Calculated properties

We ran DFT-PBEsol on BeZn2CdTe4 (beryllium zinc cadmium telluride) (space group P-42m, no. 111) and found that its ε_s is 11.
We ran DFT-HSE06 on B2 In1 Mo4 P1 (space group P-6m2, no. 187) and found that its near-Fermi-level density of states (DOS, window half-width ≈ 0.2 eV) is 0.358 states/eV per atom.